Calculated properties

Crystal & Symmetry & Functional & Theoretical smallest valence-to-conduction band gap at the same k-point [eV] \\
\hline
Mg1 Pb2 Se2 Te1 & No. 44 & PBE0@PBE & 1.894 \\